Relaxed structures from a DFT study of Se on Si's site at the perfect 60° dislocation in Si (Fd-3m)

They can include metastable forms and reference structures, such as a clean host or a free molecule. Learned potentials proposed many of the starting structures, and made any amorphous part.

The defect in the dipole's cell (SeSi575), relaxed in r2SCAN:
576
Lattice="18.2425 -18.9558 -1.0481 21.6862 18.9558 0.6063 0 0 15.3992" pbc="T T T"
Si 23.868 -0.399 -0.176
Si 26.016 0.473 -0.202
Si 17.623 -2.763 -0.057
Si 19.824 -16.201 0.012
Si 22.109 -15.401 0.025
Si 15.474 -3.601 0.01
Si 22.103 -3.556 -0.027
Si 24.313 -2.738 -0.013
Si 15.47 -15.435 0.062
Si 15.633 -13.084 0.132
Si 22.274 -13.032 0.074
Si 17.84 -12.252 0.089
Si 24.548 -12.268 0.115
Si 17.889 -9.892 0.108
Si 24.594 -9.872 0.113
Si 20.101 -9.085 0.085
Si 13.496 -6.841 0.146
Si 20.049 -6.721 0.055
Si 26.842 -6.641 0.126
Si 15.637 -5.955 0.089
Si 22.261 -5.921 0.054
Si 29.081 -3.293 0.138
Si 11.298 -3.183 0.144
Si 13.535 -9.161 0.174
Si 26.849 -9.069 0.173
Si 29.092 -5.749 0.195
Si 11.335 -9.897 0.34
Si 10.892 -0.934 0.332
Si 31.519 -2.633 0.365
Si 32.143 -0.308 0.423
Si 9.127 -6.148 0.48
Si 38.808 -0.428 0.524
Si 34.454 0.404 0.505
Si 6.912 -6.789 0.602
Si 9.144 -3.862 0.588
Si 34.93 2.734 0.713
Si 4.992 -2.749 0.756
Si 30.822 3.81 0.881
Si 33.02 6.749 0.877
Si 5.436 -0.413 0.971
Si 7.71 0.309 1.04
Si 1.154 0.411 0.98
Si 30.801 6.105 1.005
Si 8.4 2.62 1.136
Si 28.597 9.86 1.136
Si 28.684 3.09 1.294
Si 10.84 3.291 1.344
Si 10.84 5.746 1.3
Si 26.461 6.762 1.281
Si 13.086 9.065 1.32
Si 26.41 9.094 1.279
Si 24.304 13.062 1.345
Se 29.146 0.778 1.376
Si 17.674 5.914 1.434
Si 24.298 5.933 1.386
Si 13.092 6.638 1.363
Si 19.886 6.71 1.428
Si 19.836 9.073 1.4
Si 15.342 9.865 1.379
Si 22.048 9.876 1.372
Si 22.097 12.235 1.395
Si 15.391 12.26 1.379
Si 17.666 13.021 1.417
Si 24.459 15.415 1.419
Si 15.619 2.726 1.497
Si 22.305 2.745 1.533
Si 17.827 3.548 1.514
Si 24.452 3.584 1.467
Si 17.834 15.388 1.469
Si 20.121 16.186 1.48
Si 13.972 -0.459 1.678
Si 20.538 -0.413 1.726
Si 16.109 0.388 1.667
Si 22.718 0.404 1.723
Si 27.109 -0.312 1.82
Si 18.753 -15.401 1.945
Si 18.753 -3.568 1.885
Si 14.374 -2.81 1.929
Si 20.936 -2.76 1.875
Si 16.513 -16.239 1.966
Si 18.928 -13.039 2.003
Si 21.168 -12.236 1.999
Si 21.221 -9.867 2.009
Si 16.796 -9.098 2.038
Si 23.46 -9.074 2.027
Si 16.737 -6.745 2.014
Si 23.422 -6.691 1.992
Si 18.921 -5.928 1.971
Si 25.66 -5.873 2.03
Si 12.363 -3.912 2.048
Si 25.537 -3.482 1.952
Si 27.798 -2.609 2.022
Si 14.583 -12.26 2.069
Si 14.612 -9.924 2.096
Si 27.974 -9.917 2.117
Si 30.228 -6.613 2.144
Si 12.434 -6.195 2.123
Si 10.236 -9.172 2.303
Si 32.518 -5.876 2.252
Si 32.638 -3.488 2.291
Si 10.229 -6.87 2.365
Si 34.985 -2.76 2.352
Si 35.475 -0.426 2.426
Si 31.376 0.714 2.403
Si 5.865 -5.968 2.549
Si 8.125 -2.955 2.547
Si 37.757 0.381 2.452
Si 5.939 -3.641 2.648
Si 33.984 3.621 2.674
Si 10.845 -0.902 2.777
Si 31.77 2.981 2.793
Si 34.063 5.95 2.778
Si 2.194 -0.4 2.904
Si 4.481 0.405 2.941
Si 8.568 -0.673 2.96
Si 4.954 2.743 2.997
Si 29.715 6.818 2.975
Si 29.696 9.123 3.032
Si 7.3 3.466 3.063
Si 7.42 5.858 3.097
Si 27.557 6.011 3.2
Si 9.708 6.602 3.202
Si 11.962 9.907 3.227
Si 25.318 9.91 3.2
Si 25.35 12.242 3.247
Si 12.147 2.625 3.324
Si 27.647 3.674 3.319
Si 14.283 5.88 3.309
Si 16.517 6.694 3.346
Si 23.191 6.727 3.309
Si 16.48 9.074 3.312
Si 23.138 9.079 3.288
Si 18.72 9.861 3.325
Si 18.773 12.229 3.338
Si 21.014 13.028 3.331
Si 25.541 2.794 3.413
Si 14.392 3.496 3.385
Si 21.171 3.557 3.44
Si 21.007 5.916 3.356
Si 21.191 15.388 3.393
Si 23.435 16.219 3.371
Si 12.685 0.305 3.505
Si 18.988 2.749 3.46
Si 17.22 -0.423 3.632
Si 19.384 0.402 3.623
Si 23.894 -0.399 3.687
Si 26.052 0.488 3.741
Si 22.102 -3.555 3.822
Si 17.633 -2.766 3.8
Si 19.818 -16.2 3.86
Si 15.474 -15.432 3.906
Si 22.102 -15.395 3.872
Si 22.271 -13.029 3.922
Si 17.843 -12.252 3.938
Si 20.101 -9.085 3.933
Si 20.048 -6.72 3.901
Si 15.64 -5.957 3.944
Si 22.261 -5.922 3.904
Si 15.487 -3.602 3.855
Si 11.22 -3.003 3.857
Si 24.316 -2.741 3.851
Si 15.633 -13.077 3.975
Si 24.545 -12.265 3.962
Si 17.889 -9.891 3.957
Si 24.592 -9.871 3.961
Si 26.848 -9.071 4.022
Si 26.839 -6.645 3.981
Si 29.092 -5.761 4.045
Si 29.083 -3.31 4.011
Si 13.545 -9.184 4.055
Si 13.512 -6.874 4.051
Si 11.339 -9.905 4.198
Si 31.515 -2.657 4.216
Si 9.137 -6.102 4.318
Si 32.118 -0.34 4.334
Si 6.923 -6.761 4.442
Si 9.136 -3.803 4.412
Si 38.794 -0.429 4.368
Si 34.444 0.408 4.354
Si 5.018 -2.749 4.62
Si 34.932 2.737 4.573
Si 33.019 6.742 4.74
Si 1.128 0.414 4.818
Si 30.798 3.794 4.794
Si 5.541 -0.424 4.86
Si 30.803 6.091 4.866
Si 7.883 0.289 4.977
Si 8.434 2.626 4.996
Si 28.601 9.885 4.979
Si 26.43 6.835 5.096
Si 26.399 9.15 5.105
Si 10.857 3.3 5.203
Si 10.847 5.751 5.155
Si 24.293 5.943 5.23
Si 13.097 6.64 5.215
Si 13.088 9.067 5.172
Si 19.836 9.072 5.249
Si 15.344 9.865 5.23
Si 22.048 9.877 5.22
Si 22.099 12.237 5.244
Si 15.391 12.258 5.233
Si 24.311 13.057 5.196
Si 15.606 2.727 5.343
Si 28.713 2.961 5.282
Si 24.44 3.591 5.329
Si 17.67 5.911 5.283
Si 19.883 6.708 5.277
Si 17.666 13.019 5.267
Si 17.833 15.385 5.319
Si 24.477 15.413 5.276
Si 20.117 16.184 5.326
Si 22.293 2.754 5.378
Si 17.82 3.543 5.363
Si 13.839 -0.503 5.499
Si 16.004 0.378 5.498
Si 20.541 -0.413 5.562
Si 22.702 0.413 5.56
Si 18.758 -3.571 5.739
Si 20.94 -2.76 5.727
Si 27.236 -0.325 5.703
Si 16.509 -16.235 5.819
Si 18.752 -15.404 5.798
Si 23.414 -6.704 5.844
Si 18.929 -5.929 5.823
Si 12.291 -3.74 5.811
Si 25.535 -3.507 5.81
Si 14.376 -2.811 5.767
Si 18.926 -13.043 5.855
Si 14.596 -12.276 5.926
Si 21.166 -12.241 5.851
Si 21.216 -9.872 5.86
Si 16.802 -9.096 5.89
Si 23.455 -9.084 5.879
Si 16.746 -6.741 5.865
Si 12.387 -6.065 5.94
Si 25.649 -5.889 5.886
Si 27.782 -2.639 5.882
Si 14.631 -9.95 5.957
Si 27.974 -9.912 5.968
Si 30.229 -6.608 6.001
Si 10.241 -9.147 6.146
Si 32.519 -5.872 6.105
Si 10.222 -6.844 6.206
Si 32.641 -3.483 6.155
Si 34.988 -2.758 6.202
Si 35.471 -0.423 6.285
Si 37.758 0.383 6.3
Si 31.366 0.655 6.301
Si 5.883 -5.959 6.403
Si 8.188 -2.952 6.421
Si 29.079 0.887 6.41
Si 5.984 -3.629 6.511
Si 34.005 3.623 6.543
Si 31.819 2.94 6.648
Si 34.076 5.949 6.634
Si 2.173 -0.401 6.726
Si 4.441 0.415 6.746
Si 4.951 2.747 6.837
Si 29.707 6.85 6.816
Si 8.771 -0.727 6.918
Si 7.299 3.48 6.902
Si 7.418 5.868 6.942
Si 29.701 9.15 6.874
Si 27.501 6.172 7.029
Si 27.565 3.89 7.077
Si 9.707 6.609 7.05
Si 23.14 9.086 7.137
Si 11.962 9.912 7.079
Si 25.323 9.914 7.058
Si 25.362 12.248 7.101
Si 12.151 2.595 7.184
Si 25.553 2.794 7.248
Si 14.391 3.487 7.24
Si 14.282 5.873 7.162
Si 21.008 5.918 7.206
Si 16.516 6.69 7.197
Si 23.193 6.733 7.159
Si 16.48 9.071 7.164
Si 18.719 9.858 7.175
Si 18.772 12.226 7.188
Si 21.012 13.025 7.179
Si 21.185 15.385 7.238
Si 23.424 16.215 7.212
Si 18.986 2.75 7.308
Si 21.168 3.559 7.291
Si 17.208 -0.419 7.446
Si 12.753 0.281 7.429
Si 23.819 -0.396 7.523
Si 19.379 0.402 7.452
Si 25.959 0.449 7.528
Si 17.623 -2.761 7.643
Si 19.826 -16.203 7.711
Si 22.11 -15.402 7.724
Si 15.475 -3.598 7.71
Si 22.105 -3.556 7.674
Si 24.312 -2.733 7.699
Si 15.481 -15.435 7.77
Si 15.637 -13.084 7.837
Si 22.275 -13.033 7.774
Si 17.843 -12.251 7.79
Si 24.548 -12.268 7.815
Si 17.89 -9.892 7.808
Si 24.594 -9.873 7.814
Si 20.101 -9.085 7.785
Si 13.5 -6.833 7.846
Si 20.048 -6.721 7.755
Si 26.843 -6.642 7.833
Si 15.641 -5.95 7.789
Si 22.259 -5.922 7.756
Si 11.3 -3.179 7.844
Si 13.542 -9.151 7.875
Si 26.85 -9.069 7.874
Si 29.095 -5.747 7.901
Si 29.096 -3.292 7.866
Si 11.343 -9.881 8.042
Si 10.893 -0.93 8.033
Si 31.538 -2.617 8.073
Si 9.129 -6.141 8.18
Si 38.814 -0.429 8.216
Si 32.197 -0.302 8.242
Si 34.487 0.394 8.243
Si 6.913 -6.779 8.3
Si 9.145 -3.856 8.287
Si 34.95 2.726 8.436
Si 4.992 -2.75 8.456
Si 30.801 3.842 8.6
Si 33.027 6.769 8.581
Si 5.434 -0.414 8.669
Si 7.709 0.308 8.739
Si 1.158 0.408 8.673
Si 30.813 6.127 8.699
Si 8.399 2.619 8.835
Si 28.594 9.873 8.833
Si 29.03 0.92 8.853
Si 28.635 3.174 8.973
Si 10.841 3.291 9.044
Si 10.841 5.747 9
Si 26.417 6.849 8.988
Si 13.087 9.066 9.023
Si 26.389 9.156 8.981
Si 24.307 13.055 9.047
Si 17.676 5.915 9.134
Si 24.287 5.94 9.081
Si 13.093 6.639 9.064
Si 19.888 6.711 9.129
Si 19.837 9.074 9.1
Si 15.344 9.865 9.081
Si 22.05 9.877 9.072
Si 22.097 12.236 9.094
Si 15.392 12.26 9.086
Si 17.668 13.02 9.117
Si 24.46 15.409 9.119
Si 15.62 2.728 9.198
Si 22.293 2.753 9.228
Si 17.828 3.549 9.215
Si 24.441 3.588 9.162
Si 17.837 15.387 9.171
Si 20.124 16.186 9.177
Si 13.975 -0.456 9.379
Si 20.516 -0.413 9.421
Si 16.113 0.39 9.368
Si 22.682 0.409 9.42
Si 27.174 -0.276 9.488
Si 18.76 -15.401 9.647
Si 18.752 -3.569 9.584
Si 14.376 -2.807 9.63
Si 20.934 -2.759 9.574
Si 16.524 -16.238 9.672
Si 18.931 -13.04 9.704
Si 21.169 -12.237 9.699
Si 21.22 -9.869 9.71
Si 16.794 -9.1 9.738
Si 23.458 -9.076 9.728
Si 16.736 -6.746 9.714
Si 23.421 -6.696 9.692
Si 18.92 -5.929 9.671
Si 25.655 -5.874 9.733
Si 12.365 -3.907 9.748
Si 25.549 -3.486 9.656
Si 27.789 -2.587 9.726
Si 14.574 -12.267 9.768
Si 14.611 -9.929 9.796
Si 27.975 -9.916 9.818
Si 12.437 -6.188 9.823
Si 30.228 -6.606 9.852
Si 10.239 -9.158 10.002
Si 32.519 -5.867 9.958
Si 32.64 -3.478 10.005
Si 10.232 -6.86 10.065
Si 34.992 -2.756 10.053
Si 35.527 -0.431 10.141
Si 31.087 0.689 10.1
Si 8.125 -2.954 10.249
Si 37.787 0.379 10.154
Si 5.865 -5.968 10.252
Si 5.939 -3.641 10.35
Si 33.948 3.598 10.373
Si 10.845 -0.9 10.479
Si 31.741 2.924 10.472
Si 34.055 5.931 10.473
Si 2.193 -0.402 10.602
Si 4.48 0.403 10.64
Si 8.567 -0.672 10.66
Si 4.954 2.742 10.697
Si 29.713 6.843 10.664
Si 29.699 9.141 10.727
Si 7.3 3.466 10.763
Si 7.42 5.858 10.797
Si 27.604 3.814 10.947
Si 27.526 6.112 10.887
Si 9.709 6.603 10.902
Si 11.962 9.913 10.929
Si 25.316 9.917 10.927
Si 12.148 2.625 11.025
Si 14.284 5.88 11.009
Si 16.519 6.694 11.047
Si 23.191 6.729 11.012
Si 16.482 9.074 11.014
Si 23.137 9.081 10.991
Si 18.722 9.86 11.026
Si 18.775 12.228 11.039
Si 25.349 12.247 10.961
Si 21.016 13.027 11.032
Si 25.552 2.805 11.092
Si 14.394 3.496 11.087
Si 21.172 3.559 11.142
Si 21.007 5.917 11.06
Si 21.192 15.388 11.093
Si 23.436 16.215 11.072
Si 12.687 0.306 11.206
Si 18.99 2.75 11.162
Si 17.223 -0.421 11.337
Si 19.387 0.403 11.331
Si 23.872 -0.385 11.361
Si 26.02 0.483 11.385
Si 22.107 -3.552 11.52
Si 17.634 -2.765 11.5
Si 24.317 -2.728 11.542
Si 19.823 -16.199 11.562
Si 15.47 -15.429 11.605
Si 22.105 -15.395 11.573
Si 22.273 -13.028 11.622
Si 17.842 -12.251 11.637
Si 20.101 -9.084 11.633
Si 20.049 -6.719 11.601
Si 15.642 -5.955 11.644
Si 22.261 -5.919 11.602
Si 15.488 -3.601 11.555
Si 11.22 -3.002 11.558
Si 15.633 -13.077 11.673
Si 24.546 -12.263 11.662
Si 17.889 -9.891 11.656
Si 24.594 -9.87 11.661
Si 26.849 -9.067 11.721
Si 26.843 -6.641 11.679
Si 29.09 -5.736 11.747
Si 29.087 -3.277 11.704
Si 13.547 -9.18 11.753
Si 13.515 -6.871 11.75
Si 11.342 -9.901 11.893
Si 31.516 -2.602 11.911
Si 9.137 -6.101 12.019
Si 32.143 -0.269 11.982
Si 34.466 0.405 12.043
Si 6.923 -6.763 12.145
Si 9.136 -3.802 12.113
Si 38.806 -0.432 12.075
Si 5.017 -2.75 12.323
Si 34.935 2.731 12.262
Si 30.786 3.826 12.44
Si 33.02 6.749 12.428
Si 1.135 0.415 12.522
Si 5.538 -0.425 12.561
Si 29.216 0.68 12.619
Si 30.805 6.109 12.552
Si 7.882 0.288 12.678
Si 8.433 2.626 12.696
Si 28.602 9.883 12.683
Si 28.703 2.939 12.769
Si 26.441 6.822 12.835
Si 26.404 9.14 12.834
Si 10.856 3.3 12.903
Si 10.847 5.751 12.854
Si 24.297 5.943 12.933
Si 13.097 6.641 12.915
Si 13.087 9.068 12.872
Si 15.344 9.866 12.931
Si 22.049 9.876 12.925
Si 22.099 12.236 12.948
Si 15.392 12.259 12.933
Si 24.311 13.057 12.908
Si 15.608 2.726 13.045
Si 24.447 3.591 13.01
Si 17.671 5.909 12.986
Si 19.885 6.707 12.981
Si 19.836 9.072 12.952
Si 17.666 13.019 12.968
Si 17.834 15.385 13.019
Si 24.476 15.413 12.982
Si 20.118 16.184 13.028
Si 22.301 2.752 13.08
Si 17.823 3.541 13.066
Si 13.84 -0.504 13.2
Si 16.006 0.377 13.201
Si 20.554 -0.411 13.272
Si 27.251 -0.267 13.336
Si 22.72 0.411 13.26
Si 18.76 -3.571 13.438
Si 20.942 -2.759 13.425
Si 16.508 -16.235 13.514
Si 18.751 -15.404 13.497
Si 23.417 -6.701 13.541
Si 18.929 -5.93 13.522
Si 12.29 -3.744 13.511
Si 25.541 -3.498 13.5
Si 14.376 -2.814 13.467
Si 18.925 -13.043 13.553
Si 14.587 -12.282 13.621
Si 21.165 -12.24 13.55
Si 21.217 -9.871 13.559
Si 16.799 -9.098 13.589
Si 23.455 -9.081 13.577
Si 16.746 -6.743 13.565
Si 12.385 -6.07 13.64
Si 25.65 -5.881 13.579
Si 27.77 -2.596 13.566
Si 14.627 -9.955 13.655
Si 27.975 -9.91 13.665
Si 30.228 -6.602 13.693
Si 10.237 -9.157 13.843
Si 32.518 -5.861 13.801
Si 32.636 -3.469 13.835
Si 10.219 -6.852 13.905
Si 34.988 -2.753 13.901
Si 31.194 0.679 13.917
Si 35.483 -0.421 13.97
Si 37.763 0.381 14.006
Si 5.883 -5.962 14.106
Si 8.187 -2.954 14.122
Si 5.983 -3.631 14.213
Si 33.968 3.61 14.218
Si 31.773 2.92 14.296
Si 34.065 5.937 14.322
Si 2.172 -0.397 14.432
Si 4.441 0.416 14.449
Si 4.952 2.748 14.538
Si 29.713 6.832 14.511
Si 8.769 -0.729 14.618
Si 7.299 3.481 14.603
Si 7.419 5.869 14.641
Si 29.697 9.135 14.577
Si 27.636 3.709 14.717
Si 27.548 6.036 14.726
Si 9.708 6.61 14.75
Si 23.143 9.081 14.842
Si 11.962 9.916 14.777
Si 25.33 9.902 14.778
Si 25.365 12.24 14.813
Si 12.15 2.594 14.884
Si 25.549 2.796 14.946
Si 14.39 3.486 14.94
Si 14.28 5.872 14.861
Si 21.012 5.915 14.91
Si 16.515 6.689 14.897
Si 23.197 6.728 14.862
Si 16.479 9.07 14.862
Si 18.717 9.858 14.876
Si 18.771 12.226 14.889
Si 21.01 13.025 14.881
Si 21.184 15.385 14.94
Si 23.421 16.221 14.915
Si 18.992 2.747 15.011
Si 21.177 3.555 14.993
Si 17.213 -0.421 15.15
Si 12.751 0.278 15.129
Si 19.388 0.399 15.158
